First-principles data

GGA-PBE predicts that HfSnO4 (space group P-4m2, no. 115) has a theoretical direct band gap of 1.871 eV.